Calculations on SrGeSe₃ (C2/m) with HSE06 (remark: doubtful: it includes the strain energy of another functional's geometry) yield a ΔH_f of -1.04 eV atom⁻¹.

Calculations on Zr substituting for Ti in 1T-TiTe2 (P-3m1) (1 in 9) with r2SCAN+D3(BJ) yield an electronic DOS in a window of about ±0.4 eV centered on the Fermi energy of 0.446 states/eV per atom.

Calculations on a (110)-oriented Li₂NaSb surface (Fm-3m) (16.7 Å thin film) with MS0 yield an ionization potential (IP) of 3.80 eV.

Calculations on a (0001)-oriented In₃Ti₃Sc surface (P6₃/m) (9.4 Å thin film) with HSE06 yield an E_vac − E_F of 4.14 eV.